Calculated properties

Formula; Symmetry; Case; Theory; Calculated width of the largest electronic gap close to EF [eV]; Calculated gap between the highest occupied and lowest unoccupied levels [eV]
rhombohedral SnCdNa₂Cl₆; No. 146; Cuᵢ⁰, 30-atom cell; MS0; 1.308; 0.000